DFT results

When SiH2Cl2/IrO2(110), clean surface (coverage 0.83 per nm², intact) is calculated with rev-vdW-DF2 (remark: the thin slab distorts; at best metastable, as a reacted form is lower in r2SCAN+rVV10), the shortest bond from adsorbate Cl to surface Ir is 2.44 Å.